Simulation summary

[r²SCAN, of the electrons alone, at long wavelengths] pseudobrookite-type Sc2TiO5: RI = 2.108, birefringence δ = 0.065
[DFT-r2SCAN] NbNi6Te2 (I4mm): calculated bandgap energy = 0.00 eV
[DFT-r2SCAN] Cs2PaF7 (C2/c): mass per unit volume = 5.67 g/cm3, ΔE vs. competing phases = -39 meV/atom, E_coh per atom = 5.16 eV atom⁻¹
[DFT-r2SCAN] TlTaF6 (R-3): atomic volume = 16.3 A^3/atom
[anisotropic Eliashberg theory in PBEsol] YMgIr4 (F-43m): Tc obtained by solving the anisotropic Eliashberg equations = 10.9 K
[DFT-r2SCAN] iron tetraphosphide (C2/c): net spin moment = 0.00 Bohr magnetons per atom
[DFT-HSE06] SmCuS2 (P2_1/c) (remark: 4f levels left out): calculated bandgap energy = 2.10 eV
[r²SCAN, of the electrons alone, at long wavelengths] Na3TlF6 (R3): birefringence δ = 0.009, RI = 1.450
[r²SCAN+rVV10] K2CuNbS4 (Fddd): enthalpy of formation = -1.23 eV atom⁻¹
[at 1064 nm, r²SCAN carried to HSE06's gap by Miller's rule] RbTaO2(OH)2 (P31m), wavelength: 1064: maximum phase-matched effective nonlinear coefficient at 1064 nm = 0.46 pm/V, d_eff²/n³ for phase-matched SHG at 1064 nm = 0.04 pm²/V², d_powder(1064 nm) = 3.64 pm/V, maximum SHG coefficient d for parallel pump and harmonic polarizations at 1064 nm = 7.11 pm/V
[DFT-r2SCAN] Ca3Zn2As2H4 (I4/mmm): calculated Kane energy at the minimum direct band gap = 0.00 eV, calculated energy of the absorption threshold above the fundamental gap = 1.04 eV
[r²SCAN+rVV10] Re3SnSbAs5 (Fmm2): net spin moment = 0.00 Bohr magnetons per atom
[r²SCAN+rVV10] NaAsTe2 (Cc): atomic volume = 31.2 A^3/atom
[vdW-DF3-opt2] Ta2PdS6 (C2/m): enthalpy of formation = -0.93 eV atom⁻¹
[G0W0@r²SCAN (with r²SCAN's spin-orbit coupling added)] BaBiO2Cl (Cmcm): calculated Eg^dir (G0W0+SOC) = 4.73 eV, calculated Eg,dir − Eg (G0W0+SOC) = 0.03 eV
[G0W0@r²SCAN (with r²SCAN's spin-orbit coupling added)] InGeS (R-3m): calculated Eg^dir (G0W0+SOC) = 1.09 eV, calculated Eg,dir − Eg (G0W0+SOC) = 0.00 eV
[r²SCAN, of the electrons alone, at long wavelengths] copper monoiodide (P-3m1): birefringence δ = 0.110, RI = 2.313 [experimental value: CuI (marshite, F-43m): refractive index 2.345 (at 589 nm)]
[r²SCAN+rVV10] AlSbO4 (I-4): net spin moment = 0.00 Bohr magnetons per atom
[r²SCAN+rVV10] Sc2CI2 (R-3m): CBM effective mass = 0.78 m₀
[DFT-r2SCAN] CaAu2O4 (I41/a): elastic shear modulus = 53 GPa, modulus of elasticity in tension = 138 GPa
[a learned potential, which relaxed it where DFT didn't] Rb2AgPO4 (Cmc21): relaxed volume (MLIP only) = 17.27 A^3/atom, MLIP formation energy of the MLIP-relaxed structure = -2.060 eV atom⁻¹, energy above hull (E_hull) from relaxation with only a machine learning interatomic potential = 20 meV/atom
[DFT-r2SCAN] Ag3F2 (Immm): calculated bandgap energy = 0.00 eV
[r²SCAN+rVV10] Tl3NbSe4 (I-43m): pressure dependence of the mean index of refraction d⟨n⟩/dP = 72.33 10⁻³ per GPa, largest longitudinal-mode acousto-optic figure of merit = 280.3 10⁻¹⁵ s³/kg, largest Brillouin scattering figure of merit n⁷p²/ρv = 2326.6 10⁻⁹ m² s/kg
[rev-vdW-DF2] SrCaN (R3m): enthalpy of formation = -0.77 eV atom⁻¹
[DD-r²SCANH with spin-orbit coupling] PbC4O4 (P4/mmm): DD-r2SCANH minimum direct gap minus fundamental gap = 0.04 eV
[r²SCAN+U] LaFe3O6 (C2/m): DOS effective mass of electrons mde = 7.14 m₀, minimum energy separation to the next conduction band for states near the CBM = 0.06 eV, effective electron mass mn* in the direction of lowest mass = 1.42 m₀, splitting between the lowest and next conduction bands at the conduction band minimum = 0.57 eV, DOS effective mass md* for holes = 6.99 m₀, minimum splitting between the top two valence bands near the VBM = 0.00 eV
[r²SCAN+rVV10] RbScBr3 (P6_3/mmc): minimum plasma frequency over polarization directions = 0.78 eV, flat-surface solar absorptance = 80 %, plasmonic quality factor −ε1/ε2 at 633 nm = 0.00, reflectivity at 633 nm = 6 %
[r²SCAN+rVV10] BaCuSi (P6_3/mmc): atomic volume = 24.8 A^3/atom
[DFT-HSE06] Li2ZnSiS4 (I-4): atomic volume = 19.5 A^3/atom
[DFT-r2SCAN] Cs2LaCuBr6 (Fm-3m): net spin moment = 0.00 Bohr magnetons per atom
[DFT-r2SCAN] CaBi2O4 (I4/mmm): net spin moment = 0.00 Bohr magnetons per atom
[r²SCAN+rVV10] CsZnSbTe3 (Cmcm): hyperbolic bandwidth = 0.00 eV, CIE 1976 a,b chroma = 6, CIE L* = 72, CIELAB a* = -4, CIE b* = 5, flat-surface solar absorptance = 60 %